1. KSmGeSe4 (P21): r2SCAN+rVV10 K0 26 GPa
2. hexagonal LuCo₃CuB (P6/mmm): r²SCAN K0 160 GPa
3. cubic Mo₂₄InSi₇ (Im-3): r²SCAN K0 259 GPa
4. tetragonal ThIr₂Si₂ (P4/nmm): r²SCAN K0 204 GPa
5. monoclinic In₅P₃Te₃ (Pc): r2SCAN+rVV10 K0 46 GPa
6. BaCa2V2O8 (R-3): r²SCAN K0 89 GPa
7. monoclinic Ag₁₃Ga₅ (Pm): r²SCAN K0 99 GPa
8. rhombohedral In₁₆OsNb₁₅O₄₈ (R3): r2SCAN+rVV10 K0 55 GPa
9. tetragonal SrPd₂As₂ (I4/mmm): r2SCAN+rVV10 K0 95 GPa
10. tetragonal Y₄In₂N (I4/mmm): r2SCAN+rVV10 K0 73 GPa
11. tetragonal CdAs₂ (P4₃2₁2): r²SCAN K0 50 GPa
12. orthorhombic HfPS (Immm): r2SCAN+rVV10 K0 130 GPa
13. ScNiZn (Pnma): r2SCAN+rVV10 K0 117 GPa
14. Sr2PdGe3 (Fmmm): r²SCAN K0 60 GPa
15. orthorhombic HfFeSi (Pnma): GGA-PBEsol K0 197 GPa
16. NbNi4 (I4/m): r²SCAN K0 227 GPa
17. monoclinic NaCuZnGa₃ (C2/m): r²SCAN K0 61 GPa
18. cubic Ca₁₂Be₁₇O₂₉ (F-43m): r²SCAN K0 113 GPa
19. tetragonal SrTaRh₂ (P4/mmm): r²SCAN K0 115 GPa
20. trigonal ordered Hg₀.₂Cd₀.₈Se (P3m1): r2SCAN+rVV10 K0 54 GPa
21. orthorhombic KCuHf₂Se₅ (Cmcm): r²SCAN K0 27 GPa
22. Ni2Pd (I4/mmm): r²SCAN K0 202 GPa
23. tetragonal Sm₈IrPd₇Sb₁₆ (I-4m2): r²SCAN K0 74 GPa
24. monoclinic Nb₉O₂₁(AsO₄) (C2): r2SCAN+rVV10 K0 166 GPa